Ba4GeBr4 (space group P-43m, #215) was studied in PET-OMat-S (machine-learned potential) (remark: without LO-TO splitting), where its maximum zone-center phonon frequency (no LO-TO splitting) equals 120 cm-1.